When CuTa2O6 (space group P21/c) is calculated with r2SCAN, the calculated minimum direct band gap is 1.33 eV.
We ran r2SCAN on 9M-IrBaO3 and found that its ΔE_f is -1.81 eV per atom.
We ran r²SCAN+rVV10 on Bi2OI4(110) (space group No. 2) and found that its E_surf is 0.18 J/m2.
We ran AMSET without the carriers' screening of phonons (r²SCAN's bands fitted to HSE06's, with spin-orbit coupling) on AcP (space group No. 225) (temperature: 300, bands: hse06, carriers: electrons, doping: 19) and found that its electron mobility at room temperature (AMSET) is 233 cm²/(V s), its AMSET electron mobility along the second-best axis at room temperature is 233 cm²/(V s), its polar optical phonon (POP) fraction of intrinsic electron scattering at room temperature is 97 %, its polar optical phonon scattering rate of electrons in the pure crystal at room temperature is 37.1 per ps, its AMSET-calculated mobility at room temperature for an electron concentration of 10¹⁹ cm⁻³ is 171 cm²/(V s) and its electrical conductivity at an electron concentration of 10¹⁹ cm⁻³ and 300 K (AMSET) is 274 S/cm.
When GdLaO3 (space group No. 33) is calculated with r2SCAN, the K_0 is 134 GPa.
When Y4Si3H4Br4F10 (space group P-1) is calculated with r²SCAN with independent particles and HSE06's gap, where absorption reaches 1 per μm (remark: by direct transitions alone, 0.02 eV above the indirect gap), the absorption onset (α = 1 μm⁻¹) is 3.19 eV.
We ran r2SCAN on LiMgMn2GeAs (space group Pmm2) and found that its K_0 is 57 GPa.
When W3Lu2O12 (space group No. 113) is calculated with r²SCANh, the electronic contribution to the dielectric constant is 3.07, the frequency of the softest optical mode at the Brillouin-zone center is 37 1/cm and the maximum zone-center phonon frequency with LO-TO splitting is 1033 1/cm.
We ran r2SCAN on Be2MnB2(31-1) (space group No. 12) and found that its work function is 4.29 eV.
We ran HSE06 on Ga3LaO6 (space group No. 15) and found that its calculated minimum direct band gap is 4.73 eV, its crystal density is 5.99 g/cm³ and its decomposition energy ΔE_d (compound minus competing phases) is 13 meV atom⁻¹.
We ran r2SCAN on TiVAl4B12 (space group P6mm) and found that its logarithmically averaged phonon energy ħω_log is 47.4 meV, its clean-limit London penetration depth (r2SCAN) is 54 nm, its ξ_clean (r²SCAN) is 74 nm, its relative width of the superconducting gap distribution on the Fermi surface (r2SCAN functional) is 95 % and its electron–phonon coupling constant times mean square phonon energy in r2SCAN is 2298 meV².
We ran PBE0 on ReCsO4 (space group No. 216) and found that its calculated minimum direct band gap is 7.11 eV, its crystal density is 4.11 g/cm³ and its decomposition energy ΔE_d (compound minus competing phases) is 89 meV atom⁻¹. Measurements on ReCsO4 (orthorhombic H0_4, Pnma) find a density of 4.99 g/cm³.
When Nb2Se9 (space group No. 2) is calculated with G0W0@r²SCAN, the electron Fermi-surface complexity factor from one-shot GW is 2.8, the smallest principal electron effective mass (G₀W₀) is 0.61 m0, the electron effective mass m* from one-shot GW along the axis of largest mass is 4.16 m0, the assured electron Fermi-surface complexity factor N_v*K* at the G₀W₀ level is 2.8 and the assured G0W0 electron DOS effective mass is 2.62 m0.
When TaHgBa2O6 (space group No. 225) is calculated with r²SCAN+rVV10, the plasma frequency along the a axis is 3.37 eV, the ħω_p,b is 3.37 eV, the plasma frequency ω_p along c is 3.37 eV and the max. eigenvalue of the ω_p tensor is 3.37 eV.
We ran revTPSS on Pb2Y2Ca4CO (space group No. 123) and found that its crystal density is 5.55 g/cm³ and its total DOS at the Fermi energy is 0.05 per eV per atom.
We ran r2SCAN on Ni3Li (space group No. 44) and found that its average volume per atom is 10.5 A^3/atom.
We ran HSE06 on TaCuAgCsTe4 (space group No. 28) and found that its calculated band-gap energy is 1.71 eV.
When Co4Fe3Mn2 (space group No. 139) is calculated with phonons alone in PBEsol, with the spins held in order, at 300 K, the ρ_ph(300 K) is 22.63 μΩ cm and the phonon-limited electron mean free path at room temperature is 10.5 nm.
We ran r2SCAN on HfMg4N4 (space group No. 82) and found that its modulus of rigidity is 29 GPa and its modulus of elasticity in tension is 78 GPa.
When VMg4O5 (space group No. 166) is calculated with r²SCAN+U, the modulus of rigidity is 129 GPa and the modulus of elasticity in tension is 309 GPa.
When the (101) surface of Hf2NiPdGe2 (space group P-4m2) (no spin) is calculated with r2SCAN, the E_surf is 2.00 J/m2.
We ran PBEsol on the (211) surface of Sc3ZnO (space group Pm-3m) and found that its work function is 3.59 eV.
We ran HSE06 on NbTeI (space group P31m) and found that its calculated band-gap energy is 0.60 eV.
When WSrBa2O6 (space group No. 87) is calculated with HSE06, the ΔE_f is -2.78 eV per atom.
We ran phonons alone in r²SCAN, at 300 K on VTbB4 (space group No. 65) and found that its electronic mean free path ℓ at room temperature calculated with r²SCAN is 14.1 nm.
We ran r2SCAN on cubic ZrBaO3 (space group No. 221) and found that its static dielectric constant κ is 54.5. In experiments on ZrBaO3 (Pm-3m), the static permittivity is 43 (cubic perovskite).
We ran HSE06 on Cu6TiWTe8 (space group F-43m) and found that its crystal density is 6.31 g/cm³.
When PbPdO2 (space group Imma) is calculated with Meep, on r²SCAN, the extinction ratio of the wire grid at 248 nm is 37.7 dB and the wire-grid polarizer transmittance at 248 nm is 43 %.
When MoB2S4 (space group P3m1) is calculated with r²SCAN+rVV10, the K_0 is 58 GPa.
When Ge3P5 (space group No. 8) is calculated with r²SCAN+rVV10, the phonon MFP at 50% of cumulative κ_L at room temperature from the Boltzmann transport equation with r2SCAN is 88.6 nm and the four-phonon contribution to the total scattering rate of heat-carrying phonons at room temperature (BTE, r2SCAN) is 8.0 %.
When Al2Au2Sr3O5 (space group No. 199) is calculated with r2SCAN, the modulus of rigidity is 36 GPa and the modulus of elasticity in tension is 95 GPa.
We ran Boltzmann transport at a constant relaxation time (r²SCAN's bands fitted to HSE06's, with spin-orbit coupling) on BiAc2O2 (space group No. 64) (temperature: 300, bands: hse06, doping: 20) and found that its S (p-type, 10²⁰ cm⁻³, 300 K, constant τ) is 186 uV/K, its transport effective mass of holes for p = 10²⁰ cm⁻³ at room temperature is 0.23 m0, its N_v*K* for holes (p = 10²⁰ cm⁻³, T = 300 K) is 22.3, its maximum p-type power factor at room temperature (τ = 10 fs) is 43.0 μW/(cm K²), its doping-optimized p-type power factor along the most favorable axis at room temperature for a 10 fs scattering time is 70.5 μW/(cm K²) and its ratio of the maximum p-type power factor along the best axis to the worst-axis power factor at the same carrier concentration and 300 K is 364.0.